At the r²SCAN level, wurtzite-derived Mg2SbN3 (No. 36) shows a mass density of 4.35 g/cm³, a formation energy with respect to competing phases of -14 meV atom⁻¹ and an E_coh of 3.92 eV atom⁻¹.
According to r²SCAN, MoO3 (R3m) has a mass density of 4.20 g/cm³, a formation energy with respect to competing phases of 19 meV atom⁻¹ and an E_coh of 5.59 eV atom⁻¹. Experiment gives MoO3 (orthorhombic, Pnma) a density of 4.6 g/cm³. Experiment gives MoO3 (rhombic, Pnma) a cohesive energy of 5.5367 eV per atom (0 K).
According to r²SCAN, LaNi2GeH (No. 63) has a mass density of 7.69 g/cm³, a formation energy with respect to competing phases of 12 meV atom⁻¹, an E_coh of 4.48 eV atom⁻¹ and a N(E_F) of 0.36 per eV per atom.
At the r²SCAN level, Ca3Ir2Ga2 (No. 57) shows a mass density of 6.95 g/cm³, a formation energy with respect to competing phases of -13 meV atom⁻¹, an E_coh of 4.39 eV atom⁻¹ and a N(E_F) of 0.38 per eV per atom.
According to r²SCAN, Li3N (P6/mmm) has a mass density of 1.33 g/cm³, a formation energy with respect to competing phases of -252 meV atom⁻¹ and an E_coh of 2.83 eV atom⁻¹. Measurements on it find a density of 1.27 g/cm³ (hexagonal, 298 K).
According to r²SCAN, Mn3Rh (No. 63) has a mass density of 7.85 g/cm³, a formation energy with respect to competing phases of 20 meV atom⁻¹, an E_coh of 4.09 eV atom⁻¹ and a N(E_F) of 0.41 per eV per atom.
At the r²SCAN level, Hf2Ti3Ge4 (No. 14) shows a mass density of 8.70 g/cm³, a formation energy with respect to competing phases of -58 meV atom⁻¹, an E_coh of 5.52 eV atom⁻¹ and a N(E_F) of 0.60 per eV per atom.
At the r²SCAN level, Ta2CoB2 (No. 127) shows a mass density of 13.16 g/cm³, a formation energy with respect to competing phases of 18 meV atom⁻¹, an E_coh of 7.31 eV atom⁻¹ and a N(E_F) of 0.31 per eV per atom.